Formula	Space group	Case	Functional	Result
PdH6C4O4	P21/m, #11	(102)-oriented surface	r²SCAN+rVV10	surface formation energy 0.12 J/m^2
B6NbSc2	P6/mmm, #191	-	DFT-r2SCAN	bulk modulus K 231 GPa
Cl2GeTb2	P-3m1, #164	-	r²SCAN+D4	shear modulus of elasticity 19 GPa; Young's modulus E 46 GPa
O6SbTiY	P-31c, #163	-	DFT-r2SCAN	net spin moment 0.00 μB per atom